Simulation summary

TiP<sub>2</sub>S<sub>6</sub> in Fdd2, orthorhombic, calculated at 600 K; r²SCAN; heat-carrier mean free path (median): 14 nm; median group velocity of heat-carrying phonons: 2.1 km/s; median phonon lifetime (heat-carrying modes): 6.9 ps